| Formula | System | Theory | Remark | (−/0) thermodynamic transition level below the conduction band edge [eV] |
|---|---|---|---|---|
| rosiaite-type CaSb<sub>2</sub>O<sub>6</sub> | H<sub>i</sub> defect | DD-RSH-CAM | further charges may be stable | 0.29 |